Ga₄Al₄N₇P (Cm), neutral Va_N center (site 2 of 7), 32-atom cell by rMS-RPBEl -> calculated gap between filled and empty levels 0.000 eV
WSnS₂Se₂, Te_Se center (2-fold site) in a sheet, 25% Te by DFT-HSE06 (remark: doubtful) -> work function 5.89 eV
LaScAgGa (F-43m), (110) surface, 5.1 Å film by DFT-r2SCAN -> surface energy 0.89 J/m²
Ba₂Ta₂O₇ (Cmcm) by HISS -> calculated widest gap near the Fermi level 5.062 eV, calculated gap between filled and empty levels 5.062 eV
In₆PAs₂Sb₃ (P3m1), Te_As center (site 2 of 2), 1 in 6 by mBEEF -> calculated gap between filled and empty levels 0.000 eV
SrNi₃Al₂ (P6/mmm), Zn_Al center, 1 in 12 by OFR2 -> density of states within about 0.4 eV of the Fermi level 0.456 states/eV per atom
Ga₆P₂As₃Sb (Pmm2), neutral Asᵢ center, 24-atom cell by DFT-PBEsol -> calculated gap between filled and empty levels 0.000 eV
Cu₂NiO₃ (Pmmn), (100)-oriented surface, 3.9 Å film by DFT-r2SCAN (remark: not the ground state) -> mean distance to the nearest neighbour 1.874 Å, distance between the film's outermost nuclei 2.214 Å, shortest distance between two atoms 1.834 Å
TaWB (P4/mbm) by PET-OMat-S (machine-learned potential) -> formation energy -0.45 eV per atom
Hf2Ni4ZnGa (P-3m1) by DFT-HSE06 (remark: doubtful: it includes the strain energy of another functional's geometry) -> formation energy -0.51 eV per atom
GeSi₇ (P1), neutral Geᵢ center, 32-atom cell, Si-rich by DFT-HSE06 (remark: doubtful: it includes the strain energy of another functional's geometry) -> formation energy 4.68 eV
Ni2PbPtO6 (R3), Nb substituting for Pb, 1 in 4 by DFT-PBEsol -> density of states within about 0.4 eV of the Fermi level 0.314 states/eV per atom, spin polarisation near the Fermi level 17.03 %, largest spin moment on one atom 1.329 μB
BaAuSn, slab model of the (112̄0) surface, about 12 Å thick by DFT-HSE06 -> work function 3.57 eV
Nb6CP2 (C2/m), V substituting for Nb (14-fold site), 1 in 18 by r2SCAN+SOC -> density of states within about 0.4 eV of the Fermi level 0.453 states/eV per atom
W2TiMoS8 (Pmm2) by DFT (LDA) -> density of states within about 0.4 eV of the Fermi level 0.295 states/eV per atom
RaHfO₃ (Pm3̄m), neutral Oᵢ center, 35-atom cell, from the pure elements by DFT-r2SCAN -> formation energy 4.04 eV
PZT 50/50 (R3m), Sb_Pb center (site 2 of 2), 1 in 8 by DFT-PBEsol (remark: doubtful) -> net spin moment of the cell 0.169 μB, largest spin moment on one atom 0.039 μB
In3GaAl2Sb6 (P2), neutral In vacancy (site 2 of 2), 24-atom cell, from the pure elements by TM (remark: doubtful: it includes the strain energy of another functional's geometry) -> formation energy 2.30 eV
Ni₃Fe (R3̄m), (112̄0)-oriented surface, 7.4 Å film by DFT-PBEsol -> surface energy 2.71 J/m²
Cs2Ni3S4 (Fmmm), neutral S vacancy, 36-atom cell by DFT-HSE06 -> mean outward shift of the defect site's first shell of neighbours 0.030 Å, largest shift of a host atom 0.214 Å
Nb₃S₄ (P6₃/m), Mo_Nb center, 1 in 12 by DFT-PBEsol -> density of states within about 0.4 eV of the Fermi level 0.363 states/eV per atom
LaFBrI (R3m), S_I center, 1 in 7 by HSE06+D3(BJ) -> calculated widest gap near the Fermi level 2.878 eV, calculated gap between filled and empty levels 1.088 eV, net spin moment of the cell 1 μB, largest spin moment on one atom 0.745 μB
Pt5Cu6Zn (Immm), (001) surface, 11.4 Å film by DFT-PBEsol -> surface energy 2.06 J/m²
KAuSe (Cmcm) by GW (G0W0@HSE06) -> calculated widest gap near the Fermi level 3.119 eV, calculated gap between filled and empty levels 3.119 eV